Computed values

tetragonal WZr₂Si₂ (space group No. 127) was studied in r2SCAN+SOC, where its density of states within about 0.2 eV of the Fermi level equals 0.272 states/eV per atom.

trigonal W₂TiCr₂N₅ (space group No. 156) (+2% biaxial strain in the (0001) plane, other dimensions held) was studied in GGA-PBEsol, where its density of states within about 0.2 eV of the Fermi level equals 0.582 states/eV per atom, its spin polarisation near the Fermi level equals 33.13 %, its energy relative to the unstrained cell equals 14.62 meV/atom and its mean in-plane stress, positive in tension equals 13.76 GPa.

Within r²SCAN, rhombohedral CoInF₆ (space group No. 148) (remark: doubtful: the average over energy may be far from the value at the Fermi level itself, and can even change the other way) is found to have a density of states within about 0.2 eV of the Fermi level of 0.652 states/eV per atom.

orthorhombic NiCu₃Ti₂ (space group No. 65) was studied in BLYP, where its density of states within about 0.2 eV of the Fermi level equals 1.146 states/eV per atom.

hexagonal SnAlTi₄C₂ (space group No. 187) (on the lattice of Ti4AlGeC2) was studied in rVV10, where its density of states within about 0.2 eV of the Fermi level equals 0.348 states/eV per atom.

cubic Ta₇Ge (space group No. 200) (on the lattice of V7Ge) was studied in HSE, where its density of states within about 0.2 eV of the Fermi level equals 0.620 states/eV per atom, its shear modulus (Hill average) equals 176.5 GPa, its Young's modulus (Hill average) equals 479.0 GPa, its elastic constant C11 equals 827.8 GPa, its elastic constant C12 equals 422.2 GPa and its elastic constant C44 equals 160.9 GPa.

Within OFR2, hexagonal TiHfGe (space group No. 189) is found to have a density of states within about 0.2 eV of the Fermi level of 0.512 states/eV per atom.

tetragonal Ga₃Co₃MoTi (space group No. 115) was studied in r²SCAN, where its density of states within about 0.2 eV of the Fermi level equals 0.610 states/eV per atom.

Within GGA-PBEsol, V3NbAl2N2 (space group P3m1) (+3% biaxial strain in the (11-20) plane, other dimensions held) is found to have a density of states within about 0.2 eV of the Fermi level of 0.685 states/eV per atom, an energy relative to the unstrained cell of 29.48 meV/atom and a mean in-plane stress, positive in tension of 12.16 GPa.

monoclinic GaInCd₂Ag₂ (space group No. 6) (+3.6% biaxial strain in the (001) plane) was studied in optB88-vdW, where its density of states within about 0.2 eV of the Fermi level equals 0.336 states/eV per atom.

tetragonal CuUAs₂ (space group No. 129) (+1.5% biaxial strain in the (001) plane) was studied in LDA, where its density of states within about 0.2 eV of the Fermi level equals 1.868 states/eV per atom and its spin polarisation near the Fermi level equals 80.47 %.

Within r²SCAN, hexagonal HfZr₄SiN₂ (space group No. 187) (+2.4% biaxial strain in the (0001) plane, other dimensions held) is found to have a density of states within about 0.2 eV of the Fermi level of 0.636 states/eV per atom, an energy relative to the unstrained cell of 20.36 meV/atom and a mean in-plane stress, positive in tension of 7.688 GPa.

Within BLYP, MnGa2Al6 (space group P-62m) (remark: doubtful) is found to have a density of states within about 0.2 eV of the Fermi level of 0.314 states/eV per atom.

Within WC, MgSn3N4 (space group Pm-3m) is found to have a density of states within about 0.2 eV of the Fermi level of 0.203 states/eV per atom.

cubic Fe₄ReV (space group No. 216) was studied in WC, where its density of states within about 0.2 eV of the Fermi level equals 1.606 states/eV per atom, its spin polarisation near the Fermi level equals -1.10 % and its largest spin moment on one atom equals 1.482 μB.

orthorhombic GaInAsSb (space group No. 47) was studied in LDA (VWN), where its density of states within about 0.2 eV of the Fermi level equals 0.495 states/eV per atom and its mean Fermi velocity equals 7.349 10⁵ m/s.

Within GGA-PBEsol, Au2Ag3 (space group R-3m) is found to have a density of states within about 0.2 eV of the Fermi level of 0.265 states/eV per atom.

Within GGA-PBEsol, rhombohedral Ta₅C₃As₂ (space group No. 166) is found to have a density of states within about 0.2 eV of the Fermi level of 0.382 states/eV per atom.

trigonal BaSi2 (space group P-3m1) (+1.6% uniaxial strain along [11-20], other dimensions held) was studied in vdW-DF3-opt1, where its density of states within about 0.2 eV of the Fermi level equals 0.328 states/eV per atom and its mean Fermi velocity equals 5.557 10⁵ m/s.

tetragonal RuO₂ (space group No. 136) (+1% biaxial strain in the (110) plane) was studied in GGA-PBEsol, where its density of states within about 0.2 eV of the Fermi level equals 0.597 states/eV per atom, its energy relative to the unstrained cell equals 4.204 meV/atom and its mean in-plane stress, positive in tension equals 6.707 GPa.

Within optB88-vdW, cubic ZrFe₄Hf (space group No. 216) (on the lattice of HfFe4Pd) is found to have a density of states within about 0.2 eV of the Fermi level of 0.844 states/eV per atom, a spin polarisation near the Fermi level of -16.59 % and a largest spin moment on one atom of 1.665 μB.

Within r²SCAN, YPd5Al4 (space group P4/mmm) (+0.75% uniaxial strain along [100]) (remark: doubtful) is found to have a density of states within about 0.2 eV of the Fermi level of 0.369 states/eV per atom.

hexagonal Ag₃Au₂Y₃ (space group No. 189) (+3% uniaxial strain along [11-20], other dimensions held) was studied in r²SCAN, where its density of states within about 0.2 eV of the Fermi level equals 0.558 states/eV per atom, its energy relative to the unstrained cell equals 7.317 meV/atom and its uniaxial stress, positive in tension equals 3.368 GPa.

Within LDA, orthorhombic NbTiSi₄ (space group No. 22) (-3.6% uniaxial strain along [010], other dimensions held) is found to have a density of states within about 0.2 eV of the Fermi level of 0.254 states/eV per atom.